First-principles data

r²SCAN+rVV10 gives BaIrAuBi2 (space group P21/m) a shortest Ir–Bi distance of 2.68 angstrom, a shortest Au–Bi distance of 2.92 angstrom and a shortest Ba–Au distance of 3.42 angstrom.
DFT (r2SCAN) predicts that tetragonal Sr$_{2}$Pt$_{3}$CuSi$_{4}$ (space group P$\bar{4}$m2, #115) has a shortest Pt–Si distance of 2.46 angstrom, a shortest Cu–Si distance of 2.47 angstrom and a shortest Sr–Si distance of 3.27 angstrom.
DFT (r2SCAN) predicts that hexagonal Cr$_{3}$S$_{4}$ (space group P6$_{3}$/m, #176) has a shortest Cr–S distance of 2.36 angstrom.
r²SCAN+U predicts that orthorhombic FeV$_{2}$O$_{5}$ (space group Cmcm, #63) has a shortest V–O distance of 1.87 angstrom and a shortest Fe–O distance of 1.96 angstrom.
DFT (r2SCAN) gives monoclinic chromium tetraphosphide (CrP$_{4}$) (space group C2/m, #12) a P–P nearest-neighbor distance of 2.18 angstrom and a shortest Cr–P distance of 2.34 angstrom.
DFT (r2SCAN) gives cubic Sc$_{4}$AgP (space group F$\bar{4}$3m, #216) a shortest Sc–P distance of 2.62 angstrom and a shortest Sc–Ag distance of 2.94 angstrom.
DFT (r2SCAN) predicts that rhombohedral Na$_{3}$Ag$_{3}$HgF$_{8}$ (space group R$\bar{3}$m, #166) has a shortest Hg–F distance of 2.29 angstrom, a shortest Na–F distance of 2.31 angstrom and a shortest Ag–F distance of 2.49 angstrom.
r²SCAN+rVV10 predicts that trigonal Ca$_{9}$Bi$_{3}$N$_{2}$ (space group P$\bar{3}$m1, #164) has a shortest Ca–N distance of 2.35 angstrom and a shortest Ca–Bi distance of 3.47 angstrom.